DFT results

NbTiGe [I4/mmm] was studied in r²SCAN, where its ⟨q_Bader⟩(Ti) equals 1.28 e, its ⟨q_Bader⟩(Nb) equals 0.34 e and its ⟨q_Bader⟩(Ge) equals -1.62 e.